With PBEsol+SOC, we obtain for YbPd5Al2 (space group #139) (remark: doubtful) a density of states within about 0.2 eV of the Fermi level of 0.352 states/eV per atom.
Calculations on Fe2Co (space group P-3m1) with HSE06 yield a density of states within about 0.2 eV of the Fermi level of 0.301 states/eV per atom, a spin polarisation near the Fermi level of -31.66 % and a largest spin moment on one atom of 2.994 μB.
Calculations on Ti2Mn2Pt2AlGe (space group #115) with optB86b-vdW yield a density of states within about 0.2 eV of the Fermi level of 0.424 states/eV per atom, a spin polarisation near the Fermi level of 11.35 % and a largest spin moment on one atom of 0.398 μB.
With optPBE-vdW, we obtain for Sr2V2O5 (space group #47) a density of states within about 0.2 eV of the Fermi level of 0.462 states/eV per atom, a spin polarisation near the Fermi level of 9.14 % and a largest spin moment on one atom of 1.028 μB.
Calculations on HfNi4S4 (space group #121) ((110) biaxial strain, ε = +1%) with BLYP yield a density of states within about 0.2 eV of the Fermi level of 0.882 states/eV per atom.
With rMS-RPBEl, we obtain for PtPd2Al (space group #123) (keeping the PtPd2In lattice) a density of states within about 0.2 eV of the Fermi level of 0.832 states/eV per atom and a mean Fermi velocity of 3.421 10⁵ m/s.
With OFR2, we obtain for TaWSi (space group #189) a density of states within about 0.2 eV of the Fermi level of 0.327 states/eV per atom.
With r2SCAN, we obtain for NbCo3Si2 (space group P4/mmm) (on the lattice of NbCo3Al2) a density of states within about 0.2 eV of the Fermi level of 0.430 states/eV per atom, a spin polarisation near the Fermi level of 39.34 % and a largest spin moment on one atom of 0.684 μB.
With PBEsol, we obtain for La2Ir4GeSn3 (space group P-4m2) a density of states within about 0.2 eV of the Fermi level of 0.583 states/eV per atom.
Calculations on BaLaSn2O6 (space group #123) with PBEsol (remark: doubtful) yield a density of states within about 0.2 eV of the Fermi level of 0.330 states/eV per atom.
With PBEsol, we obtain for Ru3Pt (space group #44) (keeping the Ru3Ni lattice) a density of states within about 0.2 eV of the Fermi level of 0.942 states/eV per atom, a mean Fermi velocity of 4.351 10⁵ m/s, a shear modulus (Hill average) of 207.2 GPa, a Young's modulus (Hill average) of 543.4 GPa, a Poisson's ratio (Hill average) of 0.311 and a longitudinal speed of sound in a polycrystal of 6.816 km/s.
Calculations on Mg3LaZr2 (space group #123) with r2SCAN+rVV10 yield a density of states within about 0.2 eV of the Fermi level of 1.034 states/eV per atom.
With PBEsol, we obtain for HfAuGa (space group #189) a density of states within about 0.2 eV of the Fermi level of 0.584 states/eV per atom, a shear modulus (Hill average) of 40.17 GPa, a Young's modulus (Hill average) of 110.2 GPa, an elastic constant C11 of 208.4 GPa, an elastic constant C12 of 119.9 GPa and an elastic constant C13 of 130.7 GPa.
With TASK, we obtain for Hf4Ru5Zn (space group #123) (at a pressure of 15 GPa) a density of states within about 0.2 eV of the Fermi level of 0.274 states/eV per atom.
Calculations on AuF3 (space group #12) (keeping the CuF3 lattice) with rev-vdW-DF2 (remark: doubtful: a missing or small moment may come from starting with too little spin, or none) yield a density of states within about 0.2 eV of the Fermi level of 0.433 states/eV per atom.
With TPSS, we obtain for Ni3AgSn2Bi (space group #8) a density of states within about 0.2 eV of the Fermi level of 0.524 states/eV per atom.
Calculations on RhPtCuAl3 (space group #25) (keeping the NiPtCuAl3 lattice) with PBEsol yield a density of states within about 0.2 eV of the Fermi level of 0.515 states/eV per atom.
With r2SCAN, we obtain for Cu2GeTe3 (space group #44) (at a pressure of 2 GPa) a density of states within about 0.2 eV of the Fermi level of 0.144 states/eV per atom, a shear modulus (Hill average) of 25.67 GPa, a Young's modulus (Hill average) of 68.04 GPa, a Poisson's ratio (Hill average) of 0.325, a longitudinal speed of sound in a polycrystal of 3.992 km/s and a transverse speed of sound in a polycrystal of 2.032 km/s.
With r2SCAN, we obtain for Co2PdGeSi2 (space group #123) (at a pressure of 12 GPa) a density of states within about 0.2 eV of the Fermi level of 0.356 states/eV per atom, a spin polarisation near the Fermi level of -12.19 % and a largest spin moment on one atom of 0.708 μB.
Calculations on Sc4AsS4 (space group C2/m) with PBEsol yield a density of states within about 0.2 eV of the Fermi level of 0.247 states/eV per atom.
Calculations on CrCu5P (space group P4/mmm) with r2SCAN (remark: not the ground state) yield a density of states within about 0.2 eV of the Fermi level of 0.446 states/eV per atom, a spin polarisation near the Fermi level of 26.59 % and a largest spin moment on one atom of 3.428 μB.
Calculations on Nb3WCo2Ge3 (space group #38) with PBEsol yield a density of states within about 0.2 eV of the Fermi level of 0.759 states/eV per atom, a spin polarisation near the Fermi level of 4.51 % and a largest spin moment on one atom of 0.140 μB.
Calculations on TiMoS3Se (space group #160) with r2SCAN+D3(BJ) yield a density of states within about 0.2 eV of the Fermi level of 0.353 states/eV per atom, a shear modulus (Hill average) of 31.20 GPa, a Young's modulus (Hill average) of 78.05 GPa, an elastic constant C11 of 185.0 GPa, an elastic constant C12 of 57.86 GPa and an elastic constant C13 of 12.44 GPa.
Calculations on VPt3 (space group #59) with r2SCAN+SOC yield a density of states within about 0.2 eV of the Fermi level of 0.810 states/eV per atom and an energy relative to the Pm-3m structure of 26.22 meV/atom.
Calculations on Mn6ZnSnN2 (space group #123) (keeping the Mn6ZnGeN2 lattice) with PBEsol yield a density of states within about 0.2 eV of the Fermi level of 0.741 states/eV per atom, a spin polarisation near the Fermi level of -23.70 %, a largest spin moment on one atom of 1.010 μB, a magnetocrystalline anisotropy (positive for an easy axis) of -0.011 meV/atom, a magnetocrystalline anisotropy per volume (positive for an easy axis) of -0.178 MJ/m³ and an orbital moment of the most magnetic element of 0.019 μB.
Calculations on L12 TiPd3 (space group Pm-3m) (-1.2% uniaxial strain along [111]) with WC+SOC yield a density of states within about 0.2 eV of the Fermi level of 0.602 states/eV per atom and a mean Fermi velocity of 1.984 10⁵ m/s.
Calculations on In3AuAl3Ge2 (space group #189) ((10-10) biaxial strain, ε = -1.2%) with HSE06 (remark: doubtful) yield a density of states within about 0.2 eV of the Fermi level of 0.301 states/eV per atom.
With SG4, we obtain for BaAg2Pd (space group Cmcm) (-1.6% biaxial strain in the (100) plane) a density of states within about 0.2 eV of the Fermi level of 0.382 states/eV per atom, an energy relative to the unstrained cell of 2.186 meV/atom and a mean in-plane stress, positive in tension of -0.757 GPa.
With r2SCAN+SOC, we obtain for PbHgS2 (space group #123) a density of states within about 0.2 eV of the Fermi level of 0.212 states/eV per atom and a mean Fermi velocity of 7.154 10⁵ m/s.
With LDA, we obtain for Hf5Zn4Al (space group #123) a density of states within about 0.2 eV of the Fermi level of 0.512 states/eV per atom.
With HSE06, we obtain for CdSbAs (space group #156) a density of states within about 0.2 eV of the Fermi level of 0.300 states/eV per atom.
Calculations on TiZr3C3 (space group #160) (keeping the TiNb3C3 lattice) with PBEsol yield a density of states within about 0.2 eV of the Fermi level of 0.289 states/eV per atom.